Computed values

DFT (r2SCAN) gives cubic BiCoSe in P213 a main component V_zz of the EFG tensor at Bi of 97.0 ×10²¹ V/m², a quadrupole asymmetry parameter for bismuth of 0.00, an absolute value of eQV_zz/h at the bismuth nucleus of 990 MHz, a highest pure quadrupole resonance frequency of bismuth of 165 MHz, a main component V_zz of the EFG tensor at Co of -2.51 ×10²¹ V/m² and a quadrupole asymmetry parameter for cobalt of 0.00.

DFT (r2SCAN) gives CaMnGe in P4/nmm an absolute value of eQV_zz/h at the manganese nucleus of 9.80 MHz, a highest pure quadrupole resonance frequency of manganese of 2.94 MHz, a main component V_zz of the EFG tensor at Ge of 1.53 ×10²¹ V/m², a quadrupole asymmetry parameter for germanium of 0.00, an absolute value of eQV_zz/h at the germanium nucleus of 7.26 MHz and a highest pure quadrupole resonance frequency of germanium of 1.21 MHz.

DFT (r2SCAN) gives B2 YbZn a plasma frequency ω_p of 4.52 eV, a Fermi-surface rms average of v_F of 4.60 ×10⁵ m/s and a λ × ρ_0 of 12.3 ×10⁻¹⁶ Ω m².

DFT (r2SCAN) predicts that triclinic Ag4Mo2O9 in P-1 has a formation energy of -1.18 eV per atom.

DFT (r2SCAN) gives tetragonal PaUSbN2 in I4mm a volume magnetization μ_0M of 0.24 T and a spin polarization at E_F of 99 %.

r2SCAN+U gives KCd2MoF8 in P2/m a magnetic moment per atom of 0.25 μB per atom.

DFT (r2SCAN) predicts that tetragonal CaLa2Y2 in P4/mbm has a number of electrons in occupied 5d states per La atom of 2.7, an E_F-referenced center of mass of the occupied La 5d partial DOS of -0.79 eV, a number of electrons in occupied 4f states per La atom of 0.1, an E_F-referenced center of mass of the occupied La 4f partial DOS of -0.49 eV, a number of electrons in occupied 4d states per Y atom of 2.0 and an E_F-referenced center of mass of the occupied Y 4d partial DOS of -0.73 eV.

DFT (r2SCAN) gives orthorhombic W3Al in Cmmm a reflectance at 450 nm of 54 %, a reflectance at 550 nm of 58 %, a reflectance at 633 nm of 55 % and a reflectance at 650 nm of 55 %.

r2SCAN+rVV10 predicts that rhombohedral ordered BaTe0.5S0.5 in R3m has an electron effective mass of 0.56 m_e.

r2SCAN shifted to the HSE06 gap gives trigonal CaRhTeO6 in P-31c a static refractive index n(0) of 2.26, an electronic part of the relative permittivity (ε_el) of 5.09, a n at 589 nm of 2.31, a birefringence Δn at long wavelengths of 0.423, an optical birefringence at 589 nm of 1.970 and a direct absorption onset at α = 1 μm⁻¹ of 1.85 eV.

DFT (r2SCAN) predicts that monoclinic BaSr2Ag2 in P21/m has an imaginary part of the interband dielectric function at 3 eV of 3.9 and an imaginary part of the interband dielectric function at 5 eV of 2.2.

DFT (r2SCAN) predicts that Y2Cu3Al in Fmmm has a cell volume per atom of 19.2 Å³ per atom.

DFT (r2SCAN) predicts that β-mercury tetraborate has a bulk modulus B of 144 GPa.

r2SCAN+U+rVV10 predicts that rhombohedral CaAg2MnBr6 in R-3 has an electron effective mass of 0.32 m_e.

DFT (r2SCAN) gives Y2Cu7Al12 in P-3 a cell volume per atom of 15.9 Å³ per atom.

DFT (r2SCAN) gives monoclinic Y4CNS2 in P2/m a width of the hyperbolic frequency range of 0.03 eV and an average interband ε₂ between 800 and 2500 nm of 0.31.